First-principles data

crystal	system	theory	remark	average interatomic distance in the bonds that stretch [angstrom]
α-cristobalite SiO2(101) with 4.9 single silanols per nm²	band of the symmetric C-H stretch of CH3 bonded to O (3 modes per cell) at the reacting site after the step O-H* + Si(nPr)(OMe)3 → O-Si(OMe)3* + C3H8, 1.6 nm² cell	DFT-PBEsol	the product may have lower forms	1.103